When rhombohedral O4 U1 Y1 (space group R-3m, rhombohedral) is calculated with r2SCAN, the heat of formation is -3.79 eV atom⁻¹.
When hexagonal Cs4 Se14 Ta7 (space group P6_3/m, hexagonal) is calculated with r2SCAN, the heat of formation is -1.06 eV atom⁻¹.
We ran r2SCAN on Hf3GeSi5 (space group F222) and found that its heat of formation is -0.47 eV atom⁻¹.
When B3S3Cl3 (space group P63/m) is calculated with optB86b-vdW, the heat of formation is -0.74 eV atom⁻¹.
We ran r2SCAN on orthorhombic Ge2 N4 Po1 Te1 Zr12 (space group Pmm2, orthorhombic) and found that its heat of formation is -1.20 eV atom⁻¹.
We ran r2SCAN on tetragonal Bi1 Sb1 Sc2 (space group P4/mmm, tetragonal) and found that its heat of formation is -0.98 eV atom⁻¹.
When cubic C8 Ta1 Ti7 (space group Fm-3m, cubic) is calculated with r2SCAN, the heat of formation is -0.98 eV atom⁻¹.
We ran r2SCAN on orthorhombic In2 Mg3 O12 Si3 (space group Pnma, orthorhombic) and found that its heat of formation is -2.75 eV atom⁻¹.
We ran r2SCAN on tetragonal As1 Cu1 In2 S2 (space group I-4m2, tetragonal) and found that its heat of formation is -0.52 eV atom⁻¹.
We ran r2SCAN on tetragonal Be1 Mg1 N4 Si2 (space group I-4, tetragonal) and found that its heat of formation is -1.29 eV atom⁻¹.
We ran r2SCAN on tetragonal Be5 O4 Te1 (space group P-42_1m, tetragonal) and found that its heat of formation is -2.29 eV atom⁻¹.
We ran r2SCAN+rVV10 on BiVO2F6 (space group Amm2) and found that its heat of formation is -2.28 eV atom⁻¹.